Simulation summary

## (0001)-oriented TaZn3 surface in #194, 11.1-Å-thick slab
PBEsol results
surface energy: 2.02 J/m²

## AuAg3 in Cmcm, (001) surface, 7.1 Å film
BLYP results
remark: doubtful: it includes the strain energy of another functional's geometry
surface energy: 0.51 J/m²

## (010)-oriented Ba3MoO6 surface in #12, 12.1-Å-thick slab
PBEsol results
remark: doubtful: the cells may differ in a second way, such as a distortion that only some of them made, so their differences needn't come from the stated change
surface energy: 0.56 J/m²

## (11-20)-oriented ZrTi2VN4 surface in #166, 6.0-Å-thick slab
HSE06 results
remark: doubtful: it includes the strain energy of another functional's geometry
surface energy: 2.56 J/m²

## (010)-oriented Hf4CN surface in #65, 7.5-Å-thick slab
MACE-MPA-0 (machine-learned potential) results
surface energy: 1.96 J/m²

## (110)-oriented Rb2KCoH6 surface in #225, 5.9-Å-thick slab
PBEsol results
surface energy: 0.36 J/m²

## Au4Ag4Sn in I4/mmm, (110) surface, 18.9 Å film
OFR2 results
remark: doubtful: it includes the strain energy of another functional's geometry
surface energy: 1.16 J/m²

## (001)-oriented HfGaAl surface in #129, 14.0-Å-thick slab
MACE-MPA-0 (machine-learned potential) results
surface energy: 1.46 J/m²

## (110)-oriented V9Mo2 surface in #12, 4.0-Å-thick slab
r2SCAN+SOC results
remark: doubtful: it includes the strain energy of another functional's geometry
surface energy: 2.87 J/m²

## (10-10)-oriented WNi2 surface in #191, 10.5-Å-thick slab
PBEsol+SOC results
surface energy: 3.00 J/m²

## (11-20)-oriented PbSnTe2 surface in #166, 4.5-Å-thick slab
HSE06 results
remark: doubtful: it includes the strain energy of another functional's geometry
surface energy: 0.16 J/m²

## (11-20)-oriented KAuCl2 surface in #194, 9.9-Å-thick slab
r2SCAN results
surface energy: 0.11 J/m²

## MgHfO3 in R-3, (10-11) surface, 13.1 Å film
r2SCAN results
surface energy: 1.66 J/m²

## (11-20)-oriented Na2ScO6I surface in #148, 8.2-Å-thick slab
PBEsol results
surface energy: 1.39 J/m²

## (11-20)-oriented CsScS2 surface in #194, 7.7-Å-thick slab
r2SCAN+rVV10 results
surface energy: 0.54 J/m²

## Sr2Au3Al6 in P-62m, (10-10) surface, 6.9 Å film
PET-OMAD-S (machine-learned potential) results
surface energy: 0.96 J/m²

## (110)-oriented Rh4PdAl5 surface in #123, 8.3-Å-thick slab
HSE06 results
remark: doubtful: it includes the strain energy of another functional's geometry
surface energy: 1.94 J/m²

## (110)-oriented Fe2CoPtNi2 surface in #99, 5.5-Å-thick slab
PBEsol results
surface energy: 2.54 J/m²

## (10-10)-oriented FeCo4Pt surface in #191, 3.5-Å-thick slab
r2SCAN results
surface energy: 2.30 J/m²

## LaPtAuAl5 in Imm2, (010) surface, 10.9 Å film
vdW-DF-cx results
surface energy: 1.56 J/m²

## (010)-oriented TiIr surface in #63, 12.2-Å-thick slab
r2SCAN results
surface energy: 2.55 J/m²

## (100)-oriented Ti2Te3 surface in #12, 18.0-Å-thick slab
PBEsol results
surface energy: 0.23 J/m²

## (10-10)-oriented FeCo3 surface in #164, 10.6-Å-thick slab
HSE06 results
remark: doubtful: it includes the strain energy of another functional's geometry
surface energy: 1.62 J/m²

## La2Cu2Ga in P4/mbm, (101) surface, 5.2 Å film
WC results
remark: doubtful: it includes the strain energy of another functional's geometry
surface energy: 1.24 J/m²

## (110)-oriented EuHg surface in #221, 5.4-Å-thick slab
HSE06 results
remark: doubtful: it includes the strain energy of another functional's geometry
surface energy: 0.54 J/m²

## (010)-oriented VMoAs4 surface in #8, 6.5-Å-thick slab
LDA results
remark: doubtful: it includes the strain energy of another functional's geometry
surface energy: 1.78 J/m²

## ZrAu2Ga in Fm-3m, (110) surface, 9.3 Å film
r2SCAN+rVV10+SOC results
remark: doubtful: it includes the strain energy of another functional's geometry
surface energy: 1.43 J/m²

## (100)-oriented Sc3Se2S surface in #71, 9.4-Å-thick slab
HSE06 results
remark: doubtful: it includes the strain energy of another functional's geometry
surface energy: 0.93 J/m²

## (11-20)-oriented WRuNiSi3 surface in #160, 5.8-Å-thick slab
r2SCAN+rVV10 results
remark: doubtful: it includes the strain energy of another functional's geometry
surface energy: 2.21 J/m²

## (11-20)-oriented Hf2Ni3CuAl2 surface in #156, 8.2-Å-thick slab
HSE06 results
remark: doubtful: it includes the strain energy of another functional's geometry
surface energy: 2.19 J/m²

## (10-10)-oriented Mn2Co3Ge surface in #164, 6.9-Å-thick slab
PBEsol results
surface energy: 2.70 J/m²

## La4AgAl in P4/mmm, (110) surface, 10.9 Å film
MACE-MPA-0 (machine-learned potential) results
surface energy: 0.68 J/m²